HSE06 predicts that CaAl2O3(TeO3) (space group No. 146) has a calculated bandgap of 4.37 eV. PBE predicts that Li2Sc5Ag (space group No. 187) has a formation energy per atom of 0.02 eV atom⁻¹. r2SCAN+rVV10 gives CsVWCl7 (space group No. 131) a total magnetic moment per atom of 0.06 μ_B/atom. r2SCAN gives Li2OsF6 (space group No. 136) a mean atomic volume of 10.9 A^3/atom.